First-principles data

| Formula | Case | Method | Remark | Atomic charge of Sn from Bader analysis [e] | Combined Bader charge of the ligands [e] | Displacement of the Sn atom toward the vacuum [Å] | Shortest surface bond of the Sn atom [Å] | Number of unbroken bonds between the Sn atom and the surface |
|---|---|---|---|---|---|---|---|---|
| SnF4(001) | top Sn atom (originally bonded to 6 F) carrying 4 SCH3 (the surface has 4 F fewer), 1.65 nm² cell | r2SCAN+rVV10 | a state may be metastable | 1.68 | -0.85 | 2.32 | 2.19 | 1 |